Simulation summary

Q: What does r2SCAN give for VNbNiO₆ (C2/m)?
A: The bulk modulus B_0 is 150 GPa.

Task: estimate the r2SCAN result for OsRuB₂ (P-6m2).
Answer: bulk modulus B_0 349 GPa

Q: What does r2SCAN+rVV10 give for GaZnAgCs₃Sb₃ (P-6)?
A: The bulk modulus B_0 is 28 GPa.

Task: estimate the r2SCAN+U result for GaVO4 (C2/m).
Answer: bulk modulus B_0 162 GPa

Task: estimate the r2SCAN result for RhLi₂H₃ (Immm).
Answer: bulk modulus B_0 75 GPa

Task: estimate the r2SCAN+rVV10 result for bismuth tantalate (BiTaO₄) (C2/c).
Answer: bulk modulus B_0 100 GPa

Task: estimate the r2SCAN result for Nb₂YN₄ (Cmcm).
Answer: bulk modulus B_0 255 GPa

Task: estimate the r2SCAN result for AgBSe₂ (Pna2₁).
Answer: bulk modulus B_0 79 GPa